O substituting for one Si atom at a depth of 0.4 Å in Si-terminated NbSi2(10-12), O displaced from the lattice site after relaxation | rev-vdW-DF2 | height of the oxygen atom over the uppermost atoms of the pristine surface: -0.13 angstrom | O displacement from the ideal lattice site: 1.56 angstrom | shortest d(O–Nb): 1.92 angstrom | Bader effective charge of O: -1.04 e | Δr_max (host atoms): 0.16 angstrom